{"compound": "gas-phase reaction In(NEt2)3 → In(NEt2)2 + NEt2", "method": "a collision-limit estimate on CCSD(T)//PBE0-D3(BJ)", "remark": "not checked against measurements", "upper bound on log10(k∞/s⁻¹) at 200 °C": -5.5, "upper bound on log10(k∞/s⁻¹) at 300 °C": -0.9, "upper bound on log10(k∞/s⁻¹) at 400 °C": 2.4}
{"compound": "gas-phase reaction ZrF4(OH2) → ZrF4 + H2O", "method": "a collision-limit estimate on ωB97M-V//PBE0-D3(BJ)", "remark": "not checked against measurements", "upper bound on log10(k∞/s⁻¹) at 200 °C": 8.5, "upper bound on log10(k∞/s⁻¹) at 300 °C": 9.8, "upper bound on log10(k∞/s⁻¹) at 400 °C": 10.6}